Calculated properties

Within Boltzmann equation in r²SCAN+U, with F's mass set to 1, WO2F (C2/c) (temperature: 300, grain: 50, mass of: F, mass: 1.0) (remark: without scattering by spins) is found to have a lattice thermal conductivity along b at 300 K by the Boltzmann equation in r2SCAN+U, with one element's mass changed of 20.03 W/(m K), a lattice thermal conductivity along c at 300 K by the Boltzmann equation in r2SCAN+U, with one element's mass changed of 20.68 W/(m K) and a mean lattice thermal conductivity in grains of 50 nm at 300 K by the Boltzmann equation in r2SCAN+U, with one element's mass changed of 13.82 W/(m K).
Within r2SCAN, the (100) surface of Sr3Ga4O9 (P-1) is found to have a surface energy of 0.7 J/m2.